[DFT-r2SCAN] tetragonal ordered ZnSe0.5S0.5 in P-4m2, #115: density = 4.76 g/cm³, energy above competing phases = 10 meV/atom, cohesive energy = 3.00 eV/atom
[HSE06 with independent particles] orthorhombic MgAl2GeN4 in Pmn21, #31, wavelength: 589: absorption coefficient at 589 nm on HSE06's bands = 0 per μm, electronic permittivity by independent particles on HSE06's bands = 4.07, Abbe number on HSE06's bands = 39.0